formula; symmetry; method; remark; ΔH_mix relative to SrPo (Fm-3m) and SrS (Fm-3m) [meV per atom]
Sr2PoS; P4/mmm, tetragonal; SG4; doubtful: it includes the strain energy of another functional's geometry; 147.1